Calculations on TiSi2 (Fddd) (Si-rich by 0.2 at.%, a < b < c) with PBEsol + dilute-defect thermodynamics (remark: the same calculation in r2SCAN missed its lab check on diffusion in compounds) yield an Ea,eff for V_Si-mediated diffusion along [001] at 300 °C (formation + migration) of 4.41 eV, an Ea,eff for V_Ti-mediated diffusion along [001] at 300 °C (formation + migration) of 4.48 eV, an effective diffusion activation energy, interstitial Si, c direction, 300 °C, including formation and migration contributions of 1.89 eV and an effective diffusion activation energy, interstitial Ti, c direction, 300 °C, including formation and migration contributions of 6.91 eV.
Calculations on an isolated neutral H–Li atom pair (lowest electronic state found, classical scattering, repulsive part of the potential, vs. center-of-mass energy) with scalar-relativistic Hartree-Fock (remark: not checked against measurements) yield a σm at 100 eV of 0.218 Å² and a σm at 300 eV of 0.0574 Å².
With RPBE on rescaled r2SCAN geometries, we obtain for a suspended (100)-oriented film, 0.63 nm in thickness, of W (Im-3m) (conduction along [001] at 300 K, 4 atomic planes thick) (remark: not checked against measurements; functionals differ widely on its moments) a width-normalised ballistic conductance for a chemical potential shift of -0.2 eV of 8.81 G₀/nm, a width-normalised ballistic conductance for a chemical potential shift of -0.1 eV of 8.61 G₀/nm, a width-normalised ballistic conductance for a chemical potential shift of +0.1 eV of 8.60 G₀/nm and a width-normalised ballistic conductance for a chemical potential shift of +0.2 eV of 8.26 G₀/nm.
With ωB97X-D3(BJ), we obtain for gaseous Hf(NMe2)3⁻ (singlet, anion of: tris(dimethylamido)hafnium) (remark: more diffuse functions might bind the anion more) a zero-point vibrational energy of 6.584 eV.
With r2SCAN+rVV10 on rescaled r2SCAN geometries, we obtain for N bound to the Al vacancy in AlIr (Pm-3m) (remark: not checked against measurements; the real crystal is probably full of vacancies, unlike this ideal one) a common logarithm of the vacancy content per matrix atom that puts half of the N in N–vacancy complexes at 100 °C of -2.2, a common logarithm of the vacancy content per matrix atom that puts half of the N in N–vacancy complexes at 400 °C of -1.3 and a common logarithm of the vacancy content per matrix atom that puts half of the N in N–vacancy complexes at 800 °C of -0.9.
Calculations on Pd on Pt's site at the intrinsic stacking fault on (111) in Pt (Fm-3m) with RPBE on r2SCAN geometries (remark: not checked against measurements) yield a ΔE_seg (site adjacent to the fault plane, nearest position, negative = segregation favored) of -0.013 eV and a segregation energy at the lowest-energy site near the fault (negative = bound) of -0.014 eV.
With CCSD(T)//ωB97X-D3(BJ), we obtain for the gas-phase dissociative ionization e⁻ + TiHCl3 → TiHCl2⁺ + Cl + 2 e⁻ (remark: not checked against measurements; some of this molecule's thresholds have a large triples correction; a ground state's spin is unsure) a 0 K thermochemical limit for the reaction of 12.87 eV.
Calculations on the gas-phase dissociation BMeI2⁺ (rearranged) → BMeI + I⁺ with ωB97M-V//ωB97X-D3(BJ) (remark: not checked against measurements) yield a dissociation energy D_0 of 4.73 eV.
With PBE0-D3(BJ)//ωB97X-D3(BJ), we obtain for the gas-phase dissociative ionization e⁻ + C2F5Br → CF3CFBr⁺ + F + 2 e⁻ (parent molecule: bromopentafluoroethane) a 0 K thermochemical limit for the reaction of 13.63 eV.
Calculations on an O atom (bonded to 2 In and 1 Ga; 3.18 Å from the defect) at an O vacancy holding one H (charge +1; as H on metal; the missing O was bonded to 4 In; nearest metals In at 2.1 Å, In at 2.2 Å, In at 2.3 Å, Ga at 3.3 Å and In at 3.6 Å) in amorphous In-Ga oxide (In:Ga = 1:2) with LAK on r2SCAN geometries (remark: such values missed their lab check; a learned potential made the glass) yield a ¹⁷O QCC (C_Q) of 4.43 MHz.
With DD-r2SCAN, we obtain for the Mo_Zr defect in monoclinic ZrO2 (P2_1/c) (spin magnetic moments of 2 and 3 μB in charge states 0 and -1, respectively) (remark: the host also self-traps holes; such barriers missed their lab check, and real ones can be far lower) a Marcus activation energy for hole capture by the defect in charge state -1 of 1.42 eV.
With r2SCAN, we obtain for Mg2Ir5SiB2 (P4/mbm) (r2SCAN structure) an average Fermi velocity of 8.38 ×10⁵ m/s.
Calculations on the Ga_Ti defect in rutile TiO2 (charge +1, spin 1, about Cs symmetry, nucleus: Ga with 6 O at 1.93 to 2.02 Å, part of the defect, 2.02 Å from the atom with the most spin) with DD-PBE0 on HSE06 geometries yield a CQ(⁶⁹Ga) of 5.51 MHz and a Voronoi atomic spin population ρ of -0.011 electrons.
Calculations on a regular Ga atom (as a self-trapping site) near the interface of amorphous SiO2 on amorphous InGaZnO4 (model 2) (4.2 Å into the amorphous InGaZnO4 from interface 1, at a site bonded to 4 O, Fermi level at the VBM of amorphous InGaZnO4) with HISS (remark: one site in one model; not checked against measurements) yield an E_f(0) vs. as-built neutral site of 0.00 eV.
Calculations on gaseous AlFCl2⁺ (doublet, cation of: dichlorofluoroaluminium) with ωB97X-D3(BJ) yield a d(Al–F) of 1.602 Å, an Al–Cl distance (center to ligand) of 2.109 Å, a θ_Cl-Al-Cl of 81 °, a smallest Cl–Al–F bond angle of 139 ° and a largest Cl–Al–F bond angle of 140 °.
Calculations on the aqueous equilibrium [Ni(NH2OH)(H2O)5]²⁺ + NH2OH ⇌ [Ni(NH2OH)2(H2O)4]²⁺ + H2O (ligand, in any protonation state: hydroxylamine) with ωB97M-V/C-PCM//B3LYP-D4 with no outer waters (remark: the same calculation in ωB97M-V/SMD missed its lab check) yield a log K for binding at 25 °C of 2.6.